crystal; case; functional; remark; total-energy difference, final state (relaxed slab, departed species at rest) minus initial state (undisturbed slab, free projectile) [eV]
fluorinated monoclinic HfO2(-111) surface with 18.3 F atoms per nm²; one impact of a neutral 50 eV Ar atom, incident along the normal, aimed at a point 0.1 Å from the middle of the widest gap between the top atoms, on a line that passes 1.73 Å from F 1.0 Å above the top and 1.85 Å from F 0.3 Å above the top, slab at 0 K; RPBE on r2SCAN geometries; "not checked against measurements; one trajectory, not a mean"; 0.94